Computed values

Ca2CoFeO6 (P-1) by r2SCAN+U => mean Bader basin volume (Ca) 11.3 Å³, mean Bader basin volume (Co) 7.0 Å³, mean Bader basin volume (Fe) 6.4 Å³, mean Bader basin volume (O) 11.8 Å³
F6MnRb2Sb (I4/mmm) by r2SCAN+U => mean Bader basin volume (Rb) 28.0 Å³, mean Bader basin volume (Mn) 9.6 Å³, mean Bader basin volume (Sb) 23.7 Å³, mean Bader basin volume (F) 16.8 Å³
Ca5LaMg6 (Immm) by r2SCAN meta-GGA => mean Bader basin volume (Ca) 18.3 Å³, mean Bader basin volume (La) 35.3 Å³, mean Bader basin volume (Mg) 41.8 Å³
Ge6Ir7Sc4 (Im-3m) by r2SCAN meta-GGA => mean Bader basin volume (Sc) 10.1 Å³, mean Bader basin volume (Ir) 19.8 Å³, mean Bader basin volume (Ge) 15.2 Å³
InPd5Te (P4/mmm) by r2SCAN meta-GGA => mean Bader basin volume (Pd) 17.4 Å³, mean Bader basin volume (In) 14.9 Å³, mean Bader basin volume (Te) 20.8 Å³
Al3Tm (Pm-3m) by r2SCAN meta-GGA => mean Bader basin volume (Tm) 15.9 Å³, mean Bader basin volume (Al) 19.3 Å³
ReTe2 (P-1) by r2SCAN+rVV10 => mean Bader basin volume (Re) 16.7 Å³, mean Bader basin volume (Te) 30.3 Å³
RuTiV (Cmcm) by r2SCAN meta-GGA => mean Bader basin volume (Ti) 10.0 Å³, mean Bader basin volume (V) 12.8 Å³, mean Bader basin volume (Ru) 19.4 Å³
AlAs2Ni5 (Immm) by r2SCAN meta-GGA => mean Bader basin volume (Ni) 12.3 Å³, mean Bader basin volume (Al) 7.1 Å³, mean Bader basin volume (As) 15.9 Å³
AsBiCu2O6 (Pnma) by r2SCAN+U => mean Bader basin volume (Bi) 18.5 Å³, mean Bader basin volume (Cu) 10.7 Å³, mean Bader basin volume (As) 7.4 Å³, mean Bader basin volume (O) 12.8 Å³
AlB2MnV (Amm2) by r2SCAN meta-GGA => mean Bader basin volume (V) 9.8 Å³, mean Bader basin volume (Mn) 11.2 Å³, mean Bader basin volume (Al) 8.9 Å³, mean Bader basin volume (B) 10.0 Å³
Pd9PtSn2 (P4/mmm) by r2SCAN meta-GGA => mean Bader basin volume (Pd) 15.6 Å³, mean Bader basin volume (Pt) 17.5 Å³, mean Bader basin volume (Sn) 15.2 Å³